First-principles data

Within mBEEF, ferrosoferric oxide (I4_1/amd) is found to have a near-Fermi-level density of states (DOS, window half-width ≈ 0.4 eV) of 0.500 states/eV per atom, a degree of spin polarisation around E_F of -99.93 % and a largest single-site spin moment (m_max) of 4.048 μB. In the lab, Fe3O4 (Fd-3m) shows an ordered moment of 4 μB (powder, for Fe, 298 K, A (tetrahedral) site, room temperature uncertain).